According to r²SCAN, an In atom (with a share of the trapped electrons; neighbours O at 2.16, 2.19, 2.22 and 2.28 Å; nearest metal Zn at 2.77 Å; 1.89 Å from the defect) at an O vacancy (charge 0; the missing O was bonded to 2 In and 2 Zn; nearest metals Zn at 1.5 Å, In at 1.9 Å, In at 2.4 Å, Zn at 2.6 Å and Zn at 3.0 Å) in indium zinc oxide (amorphous, 1 In per 3 Zn) (remark: a learned potential made the glass; it may ionize in a larger cell; includes a lasting rearrangement of the glass) has a defect-induced increase in the s-electron population of the atom's sphere of 0.12.

According to HSE06 on r2SCAN+rVV10 geometries, polar orthorhombic (Pca21) ZrO2 with Al on 6.25% of the cation sites, Gd on 6.25% of the cation sites and compensating vacancies on 3.12% of the O sites (stress-free, one quasi-random Zr28Al2Gd2O62 cell, uniform polarization reversal through the tetragonal structure) (remark: not checked against measurements; a more distorted form of the stress-free polar phase is lower; the tetragonal structure is distorted; the reversed state isn't stable) has a barrier toward the tetragonal phase of 13.0 meV per formula unit.

At the r²SCAN level, a freestanding 1.87 nm thick membrane with (110) surface orientation, made of Ta [Im-3m] (8 ML thick) shows a relaxed d_1,2 (top layer = 1) of 2.229 Å, a relaxed d_2,3 (top layer = 1) of 2.340 Å and a relaxed d_3,4 (top layer = 1) of 2.336 Å.

At the optB88-vdW on rev-vdW-DF2 geometries level, an ordered monolayer of the alcohol C18H38O (R-OH → RO* + ½ H2, R = octadecyl) on bare Cu(111) (3.64 molecules per nm², 1 per cell) (remark: not checked against measurements) shows an average reaction energy per adsorbate (uncoated surface and gas as reference, negative = favourable) of -2.30 eV.